Computed values

[DFT (PBEsol)] HfTiRu2 in Fm-3m, +2.4% biaxial strain in the (001) plane, other dimensions held (remark: doubtful): mean Fermi velocity = 4.407 10⁵ m/s
[DFT-LDA] tetragonal TiZn2Sb in #123 (remark: doubtful): mean Fermi velocity = 4.410 10⁵ m/s
[PBEsol+SOC] L21 HfAu2In (remark: doubtful): mean Fermi velocity = 7.703 10⁵ m/s
[DFT-LDA] rhombohedral HfAs in #160 (remark: doubtful): mean Fermi velocity = 3.704 10⁵ m/s